Simulation summary

AMSET without the carriers' screening of phonons (r2SCAN's bands fitted to HSE06's, with spin-orbit coupling) run on KBaBiUO7 (Ama2) finished: relative contribution of polar optical phonons to electron scattering in the pure crystal at 900 K = 99 %, n-type power factor anisotropy at 900 K (AMSET, best-axis peak over worst-axis value at the same doping) = 3.6, n-type PF_max at 900 K (AMSET, best axis) = 2.0 μW/(cm K²), σ (AMSET, ne = 10¹⁹ cm⁻³, T = 900 K) = 2 S/cm, electron drift mobility μ computed using AMSET at a carrier density of 10¹⁹ cm⁻³ and 900 K = 1 cm2/V·s